Simulation summary

* CaCu₂O₂ (I4₁/amd): HSE06 calculated least direct gap 2.75 eV
* Cu₈Cr₄Ge₇O₂₄ (P2/m): r2SCAN+U calculated least direct gap 1.33 eV